compound	space group	system	method	remark	energy of formation [eV]
CrTa$_{5}$	Cmmm	Va$_{Ta}^{0}$ center (site 1 of 3), 24-atom cell, Ta-rich	HSE06 hybrid DFT	doubtful: it includes the strain energy of another functional's geometry	4.34
KNaTiF6	P312	neutral Ti interstitial, 27-atom cell, from the pure elements	r2SCAN meta-GGA	-	-0.36
ReWNb$_{2}$Se$_{8}$	Pmm2	Re$_{Nb}^{0}$ center (site 2 of 2), 24-atom cell, from the pure elements	r²SCAN+rVV10	-	1.14
CoRuCaSi$_{2}$	I$\bar{4}$m2	Va$_{Ca}^{0}$ center, 25-atom cell, from the pure elements	DFT (PBEsol)	-	3.83